In the lab, GeO2 (tetragonal, P42/mnm) shows a density of 6.239 g/cm³ (298 K) and a cohesive energy of 4.9919 eV per atom (0 K). Calculations on pyrite-type GeO₂ with r2SCAN+rVV10 yield a density ρ of 6.76 g cm⁻³, an energy relative to competing phases of 224 meV/atom and a cohesive energy of the solid of 4.93 eV atom⁻¹.
Calculations on Mg₂SSe₂Zn in Cmc2₁ with strained cells' levels (r2SCAN, without spin-orbit coupling) yield an electron DP constant of 4.4 eV.
Calculations on Ag₅AuCd₄ in P-1 with isotropic Eliashberg theory in r2SCAN yield an isotropic Eliashberg Tc of 0.0 K.
With r2SCAN meta-GGA, we obtain for LiSmTe₂ in R-3m a volume per atom of 30.0 Å^3/atom.
Calculations on LiO₆RuSr₃ in R-3c with r2SCAN meta-GGA yield a magnetic moment of 0.00 μ_B/atom.
With r2SCAN meta-GGA, we obtain for W2Fe3Si in P63/mmc a G of 136 GPa and an elastic modulus (E) of 342 GPa.
With r2SCAN0, we obtain for SrCaO2 in P4/mmm (remark: without LO-TO splitting) a highest-frequency Γ mode without LO–TO splitting of 398 cm^-1.
Calculations on Nb₅Rh in Cmmm (wavelength: 633, thickness: 10) with PBEsol, for the best-conducting or the mean polarisation yield a lowest plasmon energy for the electric field along the most conductive direction or averaged over directions of 11.41 eV.
Calculations on ordered SiTe₀.₅S₀.₅ in Pm with r2SCAN+rVV10 yield a bulk modulus K of 25 GPa.
With r2SCAN meta-GGA, we obtain for the Al₉Na₂Pt₃ (100) surface in Cmcm a WF of 3.55 eV.
With r2SCAN+rVV10, we obtain for Hg₂S₃Zn in Imm2 a volume per atom of 23.3 Å^3/atom.
Calculations on Ca₂IrO₆Pt in C2/m (gap: own, wavelength: 248, period: 100, width: 30, height: 150) with Meep, on r2SCAN with the gap of VASP's r2SCAN yield a wire-grid PER at 248 nm of 27.9 dB and a wire-grid polarizer transmittance at 248 nm of 47 %.
Calculations on Ta7Mo5 in Cmmm with r2SCAN meta-GGA yield a ΔEf of -0.12 eV atom⁻¹.
With Eliashberg theory (on r2SCAN's linear response, with PBEsol's spin-orbit correction), we obtain for BaCuSn₂ in Cmcm a λ⟨ω²⟩ of 51.4 meV² and an Allen-Dynes logarithmic average frequency ωln (r2SCAN, any SOC correction included) of 9.1 meV.
Calculations on wurtzite-stannite Cu₂Se₄SiZn with r2SCAN meta-GGA yield a r2SCAN electron-phonon coupling constant λ at a doping of 0.05 holes per atom of 0.13, an Allen–Dynes log-average phonon frequency (0.05 holes/atom, r2SCAN) of 13.1 meV, an anisotropic Tc at a doping of 0.05 holes per atom (r2SCAN) of 0.0 K and a r2SCAN Tc for p-type doping of 0.05 holes per atom of 0.0 K.
Calculations on the (100) surface of Ga2AlN3 in Cmc21 with r2SCAN+rVV10 yield a valence band maximum below the vacuum level of 6.19 eV.